Crystal, Space group, System, Functional, Result
SrVO₃, P2₁/m, 300 K, r2SCAN+U, median speed (heat carriers along the best direction) 2.7 km/s; median lifetime (heat carriers along the best direction) 6.0 ps
CrSnO4, C2/m, at 600 K, r2SCAN+U, median speed (heat carriers along the worst direction) 3.0 km/s; median lifetime (heat carriers along the worst direction) 4.9 ps
CdI2-type MgI₂, -, 300 K, r2SCAN+rVV10, median speed (heat carriers along the worst direction) 1.2 km/s; median lifetime (heat carriers along the worst direction) 25 ps
Sr₃InP₃, Pnma, 300 K, r2SCAN+rVV10, median speed (heat carriers along the best direction) 1.5 km/s; median lifetime (heat carriers along the best direction) 9.3 ps
LiNbO2, R3m, at 600 K, r2SCAN meta-GGA, median speed (heat carriers along the best direction) 4.4 km/s; median lifetime (heat carriers along the best direction) 1.8 ps
Cu₂CrS₄, I4̄2m, 300 K, r2SCAN+rVV10, median speed (heat carriers along the best direction) 2.4 km/s; median lifetime (heat carriers along the best direction) 13 ps
MnSbSe₂Br, Pnma, 300 K, r2SCAN+rVV10, median speed (heat carriers along the worst direction) 1.3 km/s; median lifetime (heat carriers along the worst direction) 15 ps
Cs2SnAs2O6, P-3m1, at 600 K, r2SCAN meta-GGA, median speed (heat carriers along the best direction) 1.9 km/s; median lifetime (heat carriers along the best direction) 1.3 ps
InRhF6, C2/m, at 300 K, r2SCAN+rVV10, median speed (heat carriers along the best direction) 3.2 km/s; median lifetime (heat carriers along the best direction) 1.6 ps
MnMo2O8, P-1, at 600 K, r2SCAN+U+rVV10, median speed (heat carriers along the best direction) 3.2 km/s; median lifetime (heat carriers along the best direction) 6.1 ps
Ba₂MgGa₂P₄, C2/m, 300 K, r2SCAN meta-GGA, median speed (heat carriers along the worst direction) 1.6 km/s; median lifetime (heat carriers along the worst direction) 12 ps
Li₃Ga(BO₃)₂, P1̄, 600 K, r2SCAN meta-GGA, median speed (heat carriers along the worst direction) 1.9 km/s; median lifetime (heat carriers along the worst direction) 4.3 ps
Sr₂ScGaS₅, Cmc2₁, 300 K, r2SCAN meta-GGA, median speed (heat carriers along the worst direction) 2.1 km/s; median lifetime (heat carriers along the worst direction) 17 ps
Fe₆O₇F₅, C2, 600 K, r2SCAN+U, median speed (heat carriers along the worst direction) 2.0 km/s; median lifetime (heat carriers along the worst direction) 2.1 ps
LaP5, P21/m, at 300 K, r2SCAN meta-GGA, median speed (heat carriers along the worst direction) 1.2 km/s; median lifetime (heat carriers along the worst direction) 9.0 ps
RbAuO₂, Cmcm, 300 K, r2SCAN meta-GGA, median speed (heat carriers along the best direction) 3.7 km/s; median lifetime (heat carriers along the best direction) 2.4 ps
GeSiAsP, P3m1, 300 K, r2SCAN+rVV10, median speed (heat carriers along the worst direction) 1.4 km/s; median lifetime (heat carriers along the worst direction) 220 ps
TlPt2S3, P-3m1, at 300 K, r2SCAN meta-GGA, median speed (heat carriers along the best direction) 1.3 km/s; median lifetime (heat carriers along the best direction) 13 ps
FeNbTe3, P21/m, at 600 K, r2SCAN+rVV10, median speed (heat carriers along the worst direction) 0.97 km/s; median lifetime (heat carriers along the worst direction) 30 ps
GeSbP, Pm, 600 K, r2SCAN+rVV10, median speed (heat carriers along the best direction) 1.8 km/s; median lifetime (heat carriers along the best direction) 19 ps
ZnB₂O₄, C2/c, 300 K, r2SCAN meta-GGA, median speed (heat carriers along the best direction) 3.6 km/s; median lifetime (heat carriers along the best direction) 2.7 ps
BaCo₃O₆, C2/m, 600 K, r2SCAN+U, median speed (heat carriers along the best direction) 3.8 km/s; median lifetime (heat carriers along the best direction) 2.6 ps
Ba₂YAlS₅, Cmc2₁, 300 K, r2SCAN+rVV10, median speed (heat carriers along the best direction) 1.7 km/s; median lifetime (heat carriers along the best direction) 9.3 ps
ZrSe₂S, P2₁/m, 300 K, r2SCAN+rVV10, median speed (heat carriers along the best direction) 2.1 km/s; median lifetime (heat carriers along the best direction) 19 ps